| Compound | System | Functional | Remark | Result |
|---|---|---|---|---|
| cyclo[C(C(CH3)2)CHCHC(CH3)CHCH](ads) + O(ads) → cyclo[C(C(CH2)(CH3))CHCHC(CH3)CHCH](ads) + OH(ads) on Ru(10-11) | - | r²SCAN+rVV10//rev-vdW-DF2 | the same calculation in rev-vdW-DF2 missed its lab check | ΔE‡ from the separately adsorbed reactants 1.17 eV |
| surface reaction SiCl_ads + H_ads → HCl_ads + Si_ads on Mo(321) | - | rev-vdW-DF2 | this method missed its lab check; the barrier may be far too high, as the path may not begin at the reactant's lowest pose; probably too high; only an estimate, as no saddle converged | ΔE‡ from the separately adsorbed reactants 1.64 eV |
| CH3CH2OH* + F* → CH3CH2O* + HF* on Ir(111) (11.6 F/nm² precoverage) | periodic surface cell of 1.03 square nanometres | optB88-vdW//rev-vdW-DF2 | the same calculation in rev-vdW-DF2 missed its lab check on clean surfaces' barriers; only an estimate, as no saddle converged | ΔE‡ from the separately adsorbed reactants 0.39 eV; coverage-induced shift of the transition-state energy from its clean-surface value, both relative to the gas phase -1.07 eV |
| CH2CHCHCH* + O* → CH2CHCHC* + OH* on Rh(111) | - | r²SCAN+rVV10//rev-vdW-DF2 | the same calculation in rev-vdW-DF2 missed its lab check; the slab's lower magnetic state isn't used | ΔE‡ from the separately adsorbed reactants 1.32 eV |